* molybdenum diselenide (MoSe2), nanosheet: MS2 ionization potential (IP) 5.48 eV
* germanium monosulfide (GeS), nanosheet, in-plane ε_xx = ε_yy = +1%: HSE06@PBE ionization potential (IP) 5.56 eV
* ordered Ge0.5Sn0.5Se2, nanosheet: DFT (PBE) ionization potential (IP) 5.81 eV
* HfZrSnS6, sheet: DFT (PBEsol) ionization potential (IP) 6.65 eV